DFT results

With LAK on r2SCAN geometries, we obtain for an H atom (of a hydroxyl; nearest O at 0.998 and 1.64 Å; its O has Zn at 2.09 Å (which has 4 O), In at 2.19 Å (6 O), In at 2.20 Å (6 O)) at interstitial H (charge +1; as a hydroxyl; nearest metals In at 2.6 Å, Zn at 2.7 Å, In at 2.7 Å, In at 2.7 Å and In at 2.8 Å) in In-Ga-Zn oxide (amorphous, 2:1:2 metal atomic ratio) (remark: such values missed their lab check, which had only other elements; a learned potential made the glass) a C_Q(²H) of 0.191 MHz and an EFG asymmetry parameter η of 0.07. Calculations on TiO2 in the rutile structure with In on 1 of the Ti sites and F on 1 of the O sites in 8 formula units (lowest arrangement found, stress-free, space group Cm, the ideal rutile cell's axes a ≤ b) with DFT-PBEsol (remark: not checked against measurements; the cell is polar, so this may be a frozen ferroelectric's response; undoped rutile TiO2 comes out much too soft; includes local shifts around the defects) yield an ionic dipole moment per unit volume from formal charges of 5.5 μC cm⁻². With LAK on r2SCAN geometries, we obtain for an O atom (bonded to 2 Ga and 1 Zn at 1.87 to 2.07 Å) in low-density amorphous InGaZnO4 (5.24 g/cm³) (defect-free, quenched sample 5) (remark: such values missed their lab check; a learned potential made the glass) a C_Q (e²qQ/h) of ¹⁷O of 4.49 MHz. Calculations on Sr-site-substituted SrTiO3 in the perovskite structure (3 Ba per 4 f.u.) (lowest arrangement found, (111) film at 0% biaxial strain, space group Pm) with r2SCAN+rVV10 (remark: not checked against measurements; for one orientation of the dopants) yield a mean distance between barium and its coordinating neighbours of 2.818 Å, a length of the shortest bond to any barium atom of 2.750 Å, an effective coordination number of Ba of 11.9, a maximum deviation of barium from its ideal crystallographic position of 0.09 Å, a mean distance between strontium and its coordinating neighbours of 2.780 Å and a length of the shortest bond to any strontium atom of 2.693 Å. With transition-state theory on r2SCAN+rVV10, we obtain for the reaction Ru(EtCp)(dmpd) → Ru(EtCp)* + dmpd* (Ru(EtCp)(dmpd) = (2,4-dimethylpentadienyl)(ethylcyclopentadienyl)ruthenium) at a full inhibitor layer of butanal (bound by butanal → C4H7O* + ½ H2; 5.6 per nm²) on bare TiN(100) (1.78 nm² cell, gas at 10 Pa) (remark: not checked against measurements; a surface atom is drawn up, over an unknown barrier; from a constrained structure, not a true saddle; the final products' energy is unknown; the inhibitors move aside, over an unknown barrier; with estimated vibrations) a log10 of the net rate per site in s⁻¹ at 150 °C, ignoring competing reactions of -86.2, a log10 of the net rate per site in s⁻¹ at 250 °C, ignoring competing reactions of -70.0 and a log10 of the net rate per site in s⁻¹ at 350 °C, ignoring competing reactions of -59.0. Calculations on a substrate-free HfO2 film 6 cation layers thick, cut parallel to the (110) plane of the tetragonal P42/nmc crystal (indexed on a 3.6 × 3.6 × 5.2 Å cell, 1×2 cell, bare, held to its symmetry) with r2SCAN on r2SCAN+rVV10 geometries (remark: not checked against measurements; keeps its phase only while its symmetry is held) yield a specific surface energy (mean of both faces) of 1.93 J m-2, an energy above the bulk monoclinic (P21/c) polymorph of 668.3 meV per cation and a size of the vacuum-level shift from one face to the other of 0.00 eV. With r2SCAN-D4/SMD//B3LYP-D4 with no outer waters, we obtain for the reaction of [MoO2(C2H4NO2)(OH)(H2O)] with C2H5NO2 in water to give [MoO2(C2H4NO2)(C2H5NO2)(OH)] and H2O (ligand, in any protonation state: glycinate) (remark: not checked against measurements, and ωB97M-V/SMD's mean absolute error on binding constants is 8.1 log units) a log K at 25 °C of 4.6. With HSE06-D3(BJ)//r2SCAN+rVV10, we obtain for the reaction Si-H* + MoCl5 → Si-MoCl4* + HCl on α-cristobalite SiO2(101) slab with 4.9 Si-H terminations per nm² of surface (1.63 nm² cell) (remark: not checked against measurements) a reaction energy from the separated reactants to the adsorbed products of -0.20 eV, a reaction energy from the separated reactants to the separated products of 0.09 eV and a desorption energy E_des of the gas-phase product of 0.30 eV.